DFT results

formula & case & theory & remark & solution energy (taking up monoclinic HfO2 and giving off monoclinic ZrO2) [eV per Hf] \\
\hline
free-standing ZrO$_2$ slab (parent phase: tetragonal P42/nmc, orientation: (101), cation layers: 6) & Miller indices referred to the 3.6 × 3.6 × 5.2 Å cell, unpassivated, 1 Hf_Zr per 45 Å² surface cell, dopants in the middle layers & one-shot HSE06 on r2SCAN+rVV10 orbitals and geometries & not checked against measurements & 0.063 \\